Relaxed structures from a DFT study of Sn on W's site beside an adatom of H in free-standing monolayer 2H-WSe2

They can include metastable forms and reference structures, such as a clean host or a free molecule. Learned potentials proposed many of the starting structures, and made any amorphous part.

A slab (HSe72SnW35, charge -1), relaxed in r2SCAN+rVV10:
109
Lattice="19.7951 0 0 -9.8975 17.143 0 0 0 19" pbc="T T F"
Se 0.098 2.234 7.594
Se 8.012 15.941 7.594
Se 16.477 1.915 7.714
Se -1.659 4.864 7.728
Se 4.854 16.147 7.728
Se 6.61 1.895 7.84
Se 9.889 1.901 7.803
Se 13.175 1.9 7.765
Se 4.967 4.767 7.828
Se 8.252 4.759 7.818
Se 11.543 4.764 7.795
Se 14.84 4.783 7.765
Se 1.705 4.875 7.769
Se 3.314 7.647 7.809
Se 6.604 7.615 7.823
Se 9.902 7.617 7.818
Se 13.196 7.628 7.804
Se -3.304 7.655 7.788
Se 0.006 7.664 7.795
Se 4.931 10.449 7.808
Se -4.944 10.485 7.822
Se -1.655 10.494 7.81
Se 1.639 10.482 7.807
Se 8.252 10.458 7.828
Se 11.561 10.471 7.841
Se 6.528 13.228 7.769
Se -0.019 13.328 7.81
Se 3.263 13.305 7.795
Se -1.655 16.181 7.822
Se 1.616 16.176 7.788
Se 3.352 1.877 7.856
Se -6.58 13.335 7.862
Se -3.311 13.34 7.856
Se 9.948 13.302 7.856
Se -4.941 16.174 7.862
Se -8.286 16.212 8.143
Sn 19.319 0.275 9.149
W 14.845 2.858 9.405
W -1.685 2.973 9.362
W 1.75 2.999 9.434
W -3.297 5.741 9.433
W 0.005 5.751 9.439
W 8.174 14.128 9.433
W 4.918 14.263 9.439
W 3.277 17.127 9.433
W 6.479 17.115 9.361
W 4.969 2.868 9.504
W 8.265 2.857 9.485
W 11.551 2.853 9.451
W 6.613 5.717 9.488
W 9.906 5.709 9.475
W 13.202 5.713 9.452
W 3.314 5.765 9.481
W -4.945 8.57 9.472
W -1.652 8.588 9.465
W 1.656 8.588 9.474
W 4.949 8.571 9.487
W 8.252 8.557 9.488
W 11.555 8.556 9.485
W -6.568 11.414 9.51
W -3.292 11.418 9.496
W -0.004 11.43 9.48
W 3.287 11.414 9.474
W 6.561 11.389 9.48
W 9.898 11.405 9.503
W -4.939 14.28 9.546
W -1.637 14.284 9.496
W 1.633 14.278 9.465
W -3.272 17.124 9.51
W 0.003 17.139 9.472
W 3.432 0.017 9.596
W 11.598 14.162 9.597
Se 16.517 1.892 11.026
Se 0.055 2.039 11.035
Se 8.159 16.075 11.033
Se 9.922 1.904 11.136
Se 13.219 1.901 11.091
Se 14.86 4.744 11.092
Se -1.654 4.784 11.095
Se 1.658 4.838 11.137
Se 8.265 4.761 11.148
Se 11.566 4.751 11.123
Se -3.294 7.613 11.125
Se -0.004 7.631 11.124
Se 9.906 7.604 11.148
Se 13.209 7.598 11.136
Se 1.643 10.48 11.146
Se 3.286 13.33 11.124
Se 6.535 13.287 11.136
Se 1.657 16.189 11.125
Se 4.926 16.183 11.095
Se 6.628 1.912 11.16
Se 3.312 1.969 11.168
Se 4.962 4.786 11.154
Se 3.299 7.644 11.155
Se 6.603 7.616 11.154
Se -4.927 10.444 11.162
Se 11.555 10.447 11.16
Se -1.64 10.469 11.151
Se 4.927 10.463 11.155
Se 8.233 10.452 11.154
Se -6.534 13.247 11.24
Se -3.266 13.314 11.172
Se 0.011 13.328 11.151
Se 9.847 13.291 11.168
Se -4.841 16.178 11.239
Se -1.611 16.187 11.161
H -9.248 16.771 11.217
Se -7.971 16.03 11.406

A slab (HSe72SnW35, charge -1), relaxed in HSE06:
109
Lattice="19.7233 0 0 -9.8616 17.0809 0 0 0 19" pbc="T T F"
Se -0.091 2.218 7.135
Se -7.984 15.893 7.134
Se 3.31 1.91 7.249
Se 6.597 1.893 7.299
Se 9.868 1.894 7.332
Se 8.222 4.746 7.325
Se 11.5 4.743 7.345
Se 1.655 4.845 7.26
Se 4.938 4.766 7.298
Se -1.695 4.859 7.295
Se -3.299 7.622 7.335
Se -0.003 7.636 7.324
Se 3.293 7.626 7.319
Se 6.575 7.598 7.332
Se 9.858 7.588 7.344
Se 13.145 7.589 7.348
Se -4.91 10.413 7.335
Se -1.631 10.445 7.335
Se 4.926 10.444 7.347
Se 1.65 10.456 7.338
Se -6.501 13.184 7.295
Se -3.25 13.26 7.324
Se 0.019 13.281 7.338
Se -4.837 16.091 7.259
Se -1.61 16.119 7.319
Se 1.647 16.124 7.348
Se 13.132 1.89 7.362
Se 16.379 1.885 7.369
Se 14.774 4.756 7.352
Se 8.203 10.427 7.362
Se 11.506 10.417 7.352
Se 9.822 13.242 7.368
Se 3.297 13.29 7.374
Se 6.556 13.278 7.372
Se 4.916 16.119 7.373
Se 8.255 16.153 7.636
Sn 0.463 0.265 8.705
W 4.934 2.849 8.935
W 1.685 2.962 8.892
W -6.452 17.058 8.893
W 8.215 2.843 8.979
W 11.488 2.848 9.008
W 14.767 2.861 9.019
W 17.977 2.987 8.953
W -3.3 5.746 9.002
W -0.002 5.73 8.964
W 3.286 5.722 8.961
W 6.57 5.692 8.979
W 9.854 5.689 9
W 13.135 5.699 9.01
W -4.929 8.541 9.01
W 4.928 8.54 8.997
W 8.211 8.524 9.008
W 11.503 8.525 9.01
W -1.647 8.559 8.999
W 1.648 8.558 8.991
W -6.535 11.35 9.002
W -3.273 11.375 8.998
W 0.006 11.39 9.004
W 3.283 11.379 9.017
W 6.547 11.372 9.027
W 9.861 11.358 9.019
W 11.575 14.075 8.952
W -4.9 14.213 8.964
W -1.626 14.228 8.991
W 1.635 14.233 9.017
W -3.263 17.065 8.962
W -0.001 17.078 8.997
W 3.261 17.064 9.028
W 16.301 0.026 9.091
W 8.173 14.104 9.091
W 4.924 14.23 9.053
Se 3.27 1.887 10.553
Se 6.555 1.894 10.617
Se -0.055 2.021 10.555
Se 4.918 4.729 10.617
Se 8.201 4.735 10.647
Se 1.648 4.768 10.619
Se 0.005 7.604 10.645
Se 3.284 7.588 10.648
Se -3.273 13.283 10.645
Se -8.138 16.022 10.556
Se -4.908 16.124 10.62
Se -1.647 16.13 10.648
Se 9.84 1.898 10.658
Se 13.121 1.905 10.677
Se 16.421 1.965 10.674
Se 11.49 4.745 10.668
Se -1.651 4.817 10.655
Se 14.781 4.77 10.67
Se -3.286 7.617 10.674
Se 6.564 7.572 10.657
Se 9.855 7.578 10.668
Se 13.146 7.59 10.673
Se -4.908 10.427 10.674
Se -1.635 10.443 10.667
Se 1.638 10.434 10.671
Se 4.913 10.411 10.679
Se 8.211 10.41 10.677
Se 11.521 10.415 10.669
Se -6.515 13.243 10.654
Se 6.524 13.216 10.739
Se 9.912 13.238 10.674
Se -0.006 13.282 10.671
Se 3.264 13.271 10.686
Se 1.612 16.129 10.68
Se 4.846 16.122 10.739
Se 8.145 16.089 10.741
H 7.31 15.606 11.866

A slab (HSe72SnW35, charge -1), relaxed in HSE06:
109
Lattice="19.7233 0 0 -9.8616 17.0809 0 0 0 19" pbc="T T F"
Se 0.093 2.232 7.602
Se 7.981 15.885 7.606
Se 16.411 1.912 7.723
Se -1.655 4.849 7.738
Se 4.837 16.09 7.739
Se 6.586 1.889 7.849
Se 9.852 1.895 7.813
Se 13.124 1.893 7.775
Se 8.22 4.743 7.828
Se 11.499 4.748 7.805
Se 4.948 4.753 7.838
Se 14.783 4.768 7.775
Se 1.698 4.858 7.78
Se -3.293 7.629 7.799
Se 0.005 7.637 7.806
Se 3.3 7.622 7.82
Se 6.578 7.589 7.833
Se 9.864 7.59 7.828
Se 13.147 7.601 7.813
Se -4.926 10.447 7.831
Se 1.632 10.446 7.818
Se 4.911 10.413 7.82
Se 8.219 10.419 7.838
Se 11.519 10.431 7.849
Se -1.65 10.458 7.821
Se 6.505 13.182 7.781
Se -0.02 13.281 7.821
Se 3.251 13.259 7.806
Se -1.649 16.123 7.831
Se 1.609 16.118 7.799
Se 3.342 1.873 7.864
Se 9.91 13.247 7.864
Se -6.559 13.286 7.871
Se -3.301 13.293 7.866
Se -4.925 16.118 7.871
Se -8.254 16.151 8.142
Sn 19.262 0.27 9.149
W 14.787 2.85 9.411
W -1.685 2.962 9.366
W 1.743 2.986 9.437
W -3.287 5.722 9.439
W 0.002 5.731 9.445
W 8.149 14.078 9.439
W 4.901 14.214 9.446
W 3.263 17.067 9.44
W 6.455 17.06 9.367
W 8.234 2.848 9.491
W 11.507 2.844 9.458
W 4.953 2.86 9.508
W 3.301 5.747 9.487
W 6.587 5.698 9.494
W 9.869 5.689 9.481
W 13.152 5.693 9.458
W -4.928 8.54 9.478
W 4.929 8.542 9.494
W 8.22 8.526 9.494
W 11.512 8.525 9.491
W -1.647 8.559 9.472
W 1.648 8.558 9.482
W 6.536 11.349 9.488
W -6.545 11.372 9.515
W -3.281 11.378 9.502
W -0.005 11.391 9.487
W 3.274 11.375 9.482
W 9.861 11.36 9.509
W -1.633 14.234 9.502
W 1.627 14.228 9.472
W -3.26 17.063 9.515
W 0.001 17.078 9.478
W 3.417 0.022 9.6
W 11.549 14.107 9.599
W -4.925 14.23 9.551
Se 16.453 1.889 11.027
Se 0.049 2.029 11.033
Se 8.132 16.025 11.033
Se 9.884 1.898 11.138
Se 13.168 1.895 11.094
Se 11.522 4.734 11.126
Se 14.804 4.729 11.094
Se -1.65 4.766 11.096
Se 1.65 4.819 11.137
Se -3.284 7.587 11.128
Se -0.006 7.604 11.127
Se 13.16 7.571 11.138
Se 1.636 10.443 11.15
Se 6.514 13.244 11.138
Se 3.274 13.285 11.128
Se 1.65 16.131 11.128
Se 4.91 16.128 11.097
Se 6.603 1.906 11.162
Se 3.299 1.967 11.168
Se 8.234 4.745 11.151
Se 4.942 4.771 11.156
Se 3.286 7.617 11.159
Se 6.578 7.589 11.157
Se 9.869 7.577 11.151
Se -4.911 10.408 11.164
Se -1.636 10.433 11.154
Se 4.908 10.427 11.159
Se 8.201 10.414 11.157
Se 11.513 10.408 11.162
Se -6.514 13.199 11.239
Se 9.808 13.238 11.17
Se -3.258 13.268 11.174
Se 0.009 13.282 11.154
Se -4.827 16.123 11.239
Se -1.607 16.13 11.164
H -9.22 16.709 11.245
Se -7.941 15.968 11.398

A slab (HSe72SnW35, charge -2, net moment 1 μB), relaxed in r2SCAN+rVV10:
109
Lattice="19.7951 0 0 -9.8975 17.143 0 0 0 19" pbc="T T F"
Se -0.05 2.171 7.218
Se -8.041 16.012 7.218
Se 3.297 1.902 7.325
Se 6.605 1.897 7.339
Se 1.657 4.844 7.309
Se 4.947 4.769 7.339
Se 8.247 4.76 7.349
Se -1.68 4.855 7.324
Se 3.3 7.643 7.343
Se -0.003 7.656 7.348
Se -6.532 13.259 7.324
Se -3.267 13.31 7.348
Se -4.873 16.153 7.309
Se -1.627 16.177 7.343
Se 9.898 1.901 7.353
Se 13.186 1.896 7.367
Se 16.474 1.898 7.378
Se 11.543 4.759 7.359
Se 14.838 4.768 7.365
Se -3.306 7.642 7.352
Se 6.596 7.619 7.353
Se 9.894 7.615 7.359
Se 13.194 7.616 7.362
Se -4.931 10.456 7.352
Se -1.641 10.48 7.351
Se 1.648 10.485 7.352
Se 4.937 10.471 7.355
Se 8.236 10.469 7.368
Se 11.55 10.463 7.365
Se 0.009 13.326 7.352
Se 3.29 13.326 7.37
Se 6.559 13.306 7.35
Se 9.882 13.315 7.377
Se 8.118 16.114 7.398
Se 1.641 16.18 7.355
Se 4.906 16.168 7.35
Sn 0.236 0.135 8.811
W 4.944 2.853 8.99
W 8.244 2.853 9.01
W 11.537 2.855 9.023
W 14.834 2.86 9.027
W -1.723 2.987 8.995
W 1.684 2.97 8.97
W 3.294 5.746 9.001
W 6.594 5.711 9.01
W 9.891 5.709 9.02
W 13.188 5.715 9.025
W -3.304 5.758 9.022
W -0.003 5.753 9.004
W -4.946 8.572 9.026
W -1.654 8.589 9.02
W 1.653 8.589 9.016
W 4.943 8.571 9.018
W 8.242 8.561 9.023
W 11.545 8.561 9.025
W -6.561 11.401 9.022
W -3.285 11.413 9.02
W 0.003 11.429 9.022
W 3.29 11.416 9.027
W 6.564 11.414 9.031
W 9.896 11.414 9.027
W -8.172 14.154 8.995
W -4.916 14.262 9.004
W -1.632 14.277 9.016
W 1.636 14.282 9.027
W 4.931 14.274 9.04
W -6.482 17.114 8.971
W -3.273 17.12 9.001
W -0.002 17.136 9.018
W 3.271 17.119 9.031
W 8.178 14.169 9.051
W 6.463 17.138 9.051
Se 3.279 1.891 10.623
Se 6.587 1.897 10.66
Se 9.885 1.902 10.68
Se 13.181 1.902 10.687
Se 16.493 1.929 10.676
Se -0.024 2.073 10.663
Se -1.658 4.83 10.692
Se 1.654 4.806 10.675
Se 4.937 4.753 10.66
Se 8.237 4.754 10.677
Se 11.538 4.759 10.686
Se 14.841 4.773 10.685
Se -3.3 7.639 10.695
Se 0.002 7.641 10.679
Se 3.296 7.626 10.681
Se 6.591 7.607 10.68
Se 9.892 7.611 10.686
Se 13.193 7.615 10.689
Se -4.931 10.463 10.695
Se -1.642 10.479 10.691
Se 1.644 10.476 10.692
Se 4.931 10.456 10.695
Se 8.239 10.462 10.687
Se 11.555 10.464 10.685
Se -6.543 13.291 10.692
Se -3.278 13.322 10.679
Se -0.002 13.326 10.692
Se 3.276 13.318 10.695
Se 6.546 13.277 10.726
Se 9.918 13.316 10.677
Se -8.112 16.083 10.663
Se 8.18 16.15 10.723
Se -4.907 16.169 10.675
Se -1.644 16.183 10.681
Se 1.625 16.183 10.694
Se 4.875 16.171 10.727
H 7.252 15.615 11.782

A slab (HSe72SnW35, charge -2, net moment 1 μB), relaxed in r2SCAN+rVV10:
109
Lattice="19.7951 0 0 -9.8975 17.143 0 0 0 19" pbc="T T F"
Se 0.06 2.208 7.638
Se 8.015 15.986 7.638
Se 6.608 1.896 7.849
Se 9.895 1.901 7.826
Se 13.186 1.896 7.802
Se 16.496 1.904 7.773
Se 4.96 4.767 7.843
Se 8.252 4.759 7.835
Se 11.547 4.762 7.818
Se 14.848 4.775 7.802
Se -1.655 4.854 7.769
Se 1.688 4.856 7.797
Se 3.309 7.643 7.829
Se 6.603 7.616 7.84
Se 9.902 7.617 7.835
Se 13.198 7.623 7.826
Se -3.3 7.651 7.812
Se 0.005 7.661 7.818
Se -4.938 10.478 7.835
Se -1.649 10.49 7.829
Se 1.641 10.481 7.827
Se 4.932 10.455 7.828
Se 8.249 10.464 7.843
Se 11.559 10.472 7.849
Se -6.564 13.316 7.848
Se -0.012 13.326 7.828
Se 3.265 13.307 7.818
Se 6.535 13.252 7.797
Se 4.866 16.149 7.769
Se -4.917 16.169 7.848
Se -1.645 16.18 7.835
Se 1.622 16.175 7.812
Se 3.328 1.888 7.863
Se -3.297 13.332 7.859
Se 9.926 13.316 7.863
Se -8.141 16.128 7.936
Sn 19.504 0.168 9.193
W 14.851 2.854 9.446
W -1.678 2.968 9.417
W 6.488 17.112 9.417
W 4.963 2.863 9.51
W 8.26 2.857 9.5
W 11.553 2.854 9.477
W 1.722 2.981 9.463
W -3.292 5.749 9.465
W 6.609 5.714 9.503
W 9.906 5.709 9.493
W 13.202 5.71 9.477
W 0.005 5.753 9.47
W 3.307 5.759 9.498
W -4.941 8.572 9.492
W -1.652 8.59 9.488
W 1.656 8.589 9.495
W 4.947 8.572 9.503
W 8.253 8.561 9.502
W 11.553 8.561 9.5
W -6.564 11.413 9.515
W -3.289 11.416 9.508
W -0.002 11.429 9.499
W 3.287 11.414 9.495
W 6.563 11.399 9.498
W 9.899 11.413 9.51
W 8.176 14.161 9.463
W -4.934 14.277 9.536
W -1.634 14.283 9.508
W 1.632 14.278 9.488
W 4.917 14.262 9.47
W -3.269 17.12 9.515
W 0.003 17.136 9.492
W 3.272 17.119 9.465
W 3.43 0.003 9.559
W 11.61 14.17 9.559
Se 13.215 1.897 11.122
Se 16.522 1.889 11.071
Se 0.022 2.071 11.121
Se 14.863 4.75 11.121
Se -1.653 4.797 11.132
Se 11.563 4.753 11.147
Se 8.115 16.088 11.12
Se 4.917 16.175 11.131
Se 3.3 1.942 11.164
Se 6.618 1.907 11.168
Se 9.916 1.903 11.153
Se 1.655 4.826 11.16
Se 4.956 4.777 11.165
Se 8.261 4.76 11.163
Se -3.294 7.622 11.151
Se -0.002 7.638 11.151
Se 3.3 7.639 11.172
Se 6.603 7.616 11.166
Se 9.905 7.608 11.163
Se 13.207 7.603 11.153
Se -4.928 10.451 11.175
Se -1.641 10.473 11.169
Se 1.644 10.479 11.167
Se 4.931 10.465 11.172
Se 8.238 10.462 11.165
Se 11.555 10.458 11.168
Se -6.539 13.261 11.225
Se -3.27 13.317 11.18
Se 0.007 13.327 11.169
Se 3.282 13.325 11.151
Se 6.545 13.296 11.16
Se 9.866 13.314 11.163
Se -4.856 16.175 11.225
Se -1.618 16.185 11.175
Se 1.65 16.185 11.151
H -9.282 16.79 11.298
Se -7.986 16.04 11.362

A slab (HSe72SnW35, net moment 1 μB), relaxed in r2SCAN+rVV10:
109
Lattice="19.7951 0 0 -9.8975 17.143 0 0 0 19" pbc="T T F"
Se 6.599 1.904 7.832
Se 9.884 1.909 7.829
Se 13.156 1.917 7.833
Se 16.4 1.962 7.797
Se -1.673 4.795 7.823
Se 1.652 4.83 7.801
Se 4.942 4.763 7.834
Se 8.237 4.765 7.835
Se 11.528 4.772 7.831
Se 14.818 4.792 7.833
Se -3.303 7.628 7.827
Se -0.004 7.631 7.836
Se 3.301 7.633 7.832
Se 6.592 7.62 7.83
Se 9.888 7.622 7.831
Se 13.188 7.626 7.83
Se -4.93 10.457 7.827
Se -1.636 10.471 7.829
Se 1.653 10.478 7.829
Se 4.943 10.474 7.829
Se 8.242 10.471 7.836
Se 11.553 10.466 7.833
Se -6.54 13.277 7.817
Se -3.266 13.31 7.834
Se 0.013 13.327 7.828
Se 3.297 13.333 7.838
Se 6.572 13.311 7.821
Se 9.905 13.309 7.834
Se -8.04 16.086 7.802
Se 8.115 16.136 7.806
Se -4.844 16.15 7.796
Se -1.62 16.183 7.832
Se 1.643 16.19 7.829
Se 4.905 16.197 7.822
Se 3.283 1.888 7.867
Se 0.001 2.02 7.854
W 9.906 0.006 9.499
W 13.171 0.005 9.5
W 16.388 0.048 9.501
H 17.932 1.083 9.502
W 4.954 2.859 9.499
W 8.242 2.857 9.498
W 11.518 2.869 9.499
W 14.788 2.892 9.5
W 18.054 2.924 9.501
W 1.668 2.998 9.5
W -3.314 5.738 9.5
W -0.004 5.726 9.5
W 3.292 5.734 9.499
W 6.587 5.719 9.498
W 9.885 5.721 9.498
W 13.173 5.73 9.499
W -1.654 8.576 9.499
W 1.65 8.581 9.499
W 4.949 8.577 9.499
W 8.239 8.567 9.498
W 11.541 8.568 9.498
W 14.847 8.566 9.498
W -6.566 11.4 9.498
W -3.282 11.408 9.498
W 0.009 11.427 9.499
W 3.298 11.424 9.499
W 6.58 11.423 9.499
W 9.901 11.415 9.499
W 8.219 14.191 9.5
W 11.612 14.157 9.499
W -4.906 14.267 9.498
W -1.624 14.275 9.498
W 1.648 14.287 9.499
W 4.942 14.294 9.5
Sn 9.976 16.937 9.501
W -6.416 17.079 9.499
W -3.265 17.13 9.498
Se 3.284 1.888 11.132
Se 0.002 2.021 11.148
Se 6.6 1.904 11.165
Se 9.884 1.909 11.168
Se 13.155 1.917 11.166
Se 16.399 1.962 11.204
Se -1.674 4.797 11.177
Se 1.653 4.831 11.198
Se 4.943 4.763 11.164
Se 8.237 4.765 11.162
Se 11.527 4.773 11.166
Se 14.817 4.793 11.166
Se -3.303 7.629 11.17
Se -0.004 7.632 11.162
Se 3.302 7.634 11.165
Se 6.593 7.62 11.166
Se 9.888 7.622 11.165
Se 13.187 7.627 11.166
Se -4.93 10.457 11.169
Se -1.636 10.472 11.168
Se 1.652 10.478 11.168
Se 4.943 10.473 11.169
Se 8.242 10.47 11.161
Se 11.553 10.466 11.163
Se -6.54 13.276 11.18
Se -3.266 13.31 11.162
Se 0.013 13.326 11.169
Se 3.296 13.333 11.161
Se 6.572 13.31 11.179
Se 9.906 13.308 11.164
Se -8.038 16.085 11.197
Se 8.115 16.135 11.195
Se -4.843 16.15 11.202
Se -1.62 16.183 11.165
Se 1.642 16.19 11.169
Se 4.904 16.197 11.179

A slab (HSe72SnW35, net moment 1 μB), relaxed in HSE06:
109
Lattice="19.7233 0 0 -9.8616 17.0809 0 0 0 19" pbc="T T F"
Se 6.575 1.897 7.837
Se 9.847 1.903 7.834
Se 13.106 1.91 7.838
Se 16.338 1.956 7.804
Se 4.924 4.747 7.838
Se 8.206 4.748 7.84
Se -1.67 4.782 7.825
Se 1.645 4.815 7.805
Se 11.485 4.755 7.836
Se 14.763 4.777 7.838
Se -3.293 7.603 7.832
Se -0.006 7.606 7.841
Se 3.289 7.608 7.837
Se 6.567 7.593 7.836
Se 9.851 7.594 7.837
Se 13.138 7.599 7.836
Se -4.913 10.42 7.832
Se -1.632 10.435 7.834
Se 1.646 10.442 7.834
Se 4.924 10.437 7.834
Se 8.21 10.432 7.841
Se 11.511 10.427 7.839
Se -6.518 13.229 7.822
Se -3.255 13.262 7.839
Se 0.012 13.279 7.833
Se 3.284 13.286 7.843
Se 6.548 13.263 7.826
Se 9.867 13.257 7.839
Se -8.011 16.025 7.808
Se -4.827 16.092 7.8
Se -1.614 16.125 7.837
Se 1.635 16.132 7.834
Se 4.885 16.139 7.825
Se 8.085 16.08 7.815
Se 3.271 1.883 7.873
Se -0.004 2.018 7.86
W 9.869 0.006 9.5
W 13.122 0.004 9.501
W 16.322 0.048 9.501
H 17.865 1.081 9.503
W 8.21 2.847 9.5
W 4.937 2.85 9.5
W 11.475 2.859 9.5
W 14.732 2.883 9.501
W 17.984 2.92 9.501
W 1.66 2.991 9.5
W -3.303 5.72 9.5
W -0.006 5.708 9.5
W 3.28 5.715 9.5
W 6.562 5.699 9.5
W 9.848 5.7 9.5
W 13.124 5.71 9.5
W -1.649 8.546 9.5
W 4.929 8.546 9.5
W 8.208 8.535 9.5
W 11.498 8.537 9.5
W 14.792 8.536 9.5
W 1.643 8.551 9.5
W -6.543 11.358 9.5
W -3.271 11.368 9.5
W 0.008 11.386 9.5
W 3.285 11.384 9.501
W 6.554 11.382 9.501
W 9.864 11.37 9.501
W 8.19 14.138 9.501
W 11.567 14.102 9.501
W -4.889 14.216 9.5
W -1.62 14.224 9.5
W 1.641 14.236 9.501
W 4.924 14.244 9.501
Sn 9.942 16.882 9.501
W -6.393 17.016 9.5
W -3.253 17.068 9.5
Se 3.271 1.883 11.127
Se -0.003 2.019 11.142
Se 6.575 1.897 11.163
Se 9.846 1.903 11.166
Se 13.106 1.91 11.164
Se 16.338 1.956 11.199
Se 4.923 4.747 11.161
Se 8.205 4.748 11.16
Se -1.67 4.783 11.175
Se 1.645 4.816 11.195
Se 11.484 4.756 11.164
Se 14.763 4.777 11.163
Se -3.293 7.603 11.168
Se -0.006 7.606 11.159
Se 3.288 7.608 11.163
Se 6.567 7.592 11.165
Se 9.851 7.594 11.164
Se 13.138 7.599 11.165
Se -4.913 10.42 11.168
Se -1.632 10.435 11.166
Se 1.645 10.441 11.166
Se 4.924 10.436 11.167
Se 8.21 10.431 11.16
Se 11.511 10.427 11.162
Se -6.518 13.229 11.178
Se -3.256 13.262 11.161
Se 0.012 13.279 11.167
Se 3.284 13.286 11.159
Se 6.548 13.263 11.177
Se 9.868 13.256 11.162
Se -8.011 16.026 11.193
Se -4.827 16.092 11.2
Se -1.615 16.125 11.164
Se 1.635 16.132 11.167
Se 4.885 16.139 11.178
Se 8.085 16.08 11.188

A slab (HSe72SnW35, charge +1), relaxed in rev-vdW-DF2:
109
Lattice="19.8263 0 0 -9.9132 17.1701 0 0 0 19" pbc="T T F"
Se -0.099 2.266 7.076
Se -8.001 15.951 7.076
Se 3.347 1.932 7.191
Se 1.669 4.875 7.23
Se -4.857 16.178 7.23
Se 6.639 1.906 7.267
Se 9.92 1.907 7.303
Se 13.205 1.902 7.338
Se 4.97 4.796 7.267
Se 8.267 4.773 7.295
Se 11.559 4.767 7.319
Se 14.847 4.774 7.322
Se -1.709 4.905 7.253
Se 6.612 7.637 7.303
Se 9.908 7.627 7.319
Se 13.21 7.626 7.316
Se -3.32 7.661 7.31
Se -0.001 7.681 7.294
Se 3.313 7.666 7.29
Se -4.938 10.464 7.31
Se -1.639 10.501 7.305
Se 1.66 10.511 7.311
Se 4.956 10.495 7.329
Se 8.249 10.485 7.338
Se 11.559 10.47 7.322
Se -6.52 13.237 7.253
Se -3.262 13.329 7.294
Se 6.569 13.34 7.338
Se 0.019 13.352 7.311
Se -1.618 16.207 7.29
Se 1.654 16.214 7.33
Se 4.924 16.189 7.338
Se 16.486 1.875 7.367
Se 9.867 13.338 7.366
Se 3.311 13.358 7.358
Se 8.236 16.202 7.602
Sn 0.472 0.273 8.617
W 3.417 0.001 8.864
W 4.966 2.867 8.923
W -1.723 3.039 8.943
W 1.711 2.959 8.864
W -8.145 14.158 8.943
W 9.907 0.006 8.994
W 8.261 2.862 8.973
W 11.548 2.86 9.004
W 14.845 2.877 9.018
W 3.309 5.75 8.954
W 6.609 5.723 8.973
W 9.904 5.718 8.994
W 13.205 5.729 9.004
W -3.324 5.764 8.996
W -0.011 5.761 8.953
W -1.655 8.604 8.991
W 1.66 8.601 8.984
W 4.958 8.577 8.993
W 8.251 8.571 9.004
W 11.564 8.57 9.004
W 14.863 8.581 9.002
W -6.583 11.409 8.996
W -3.29 11.435 8.991
W 3.299 11.434 9.016
W 6.591 11.437 9.03
W 9.914 11.417 9.018
W 0.005 11.45 8.998
W -4.93 14.28 8.953
W -1.635 14.307 8.985
W 1.639 14.31 9.016
W -3.279 17.161 8.954
W 3.288 17.16 9.03
W 8.152 14.157 9.106
W 4.954 14.307 9.061
W 6.422 17.149 9.106
Se -0.066 2.025 10.541
Se -8.194 16.1 10.541
Se 3.291 1.9 10.564
Se 6.59 1.908 10.631
Se 1.656 4.779 10.619
Se 4.947 4.754 10.631
Se -4.946 16.215 10.62
Se 9.889 1.912 10.678
Se 13.191 1.921 10.699
Se 16.525 1.96 10.683
Se 8.245 4.761 10.665
Se 11.549 4.771 10.683
Se 14.855 4.793 10.69
Se -1.661 4.861 10.679
Se 0.007 7.645 10.659
Se 3.301 7.623 10.665
Se 6.6 7.608 10.677
Se 9.906 7.616 10.683
Se 13.212 7.628 10.692
Se -3.306 7.655 10.685
Se -4.937 10.479 10.685
Se -1.645 10.497 10.683
Se 1.643 10.485 10.688
Se 4.939 10.457 10.697
Se 8.259 10.463 10.699
Se 11.579 10.468 10.689
Se -6.535 13.301 10.678
Se 3.271 13.335 10.706
Se 9.961 13.329 10.683
Se -3.29 13.354 10.658
Se -0.011 13.351 10.689
Se -1.661 16.218 10.665
Se 1.612 16.219 10.697
Se 6.533 13.268 10.789
Se 4.843 16.193 10.79
Se 8.169 16.163 10.766
H 7.343 15.688 11.924
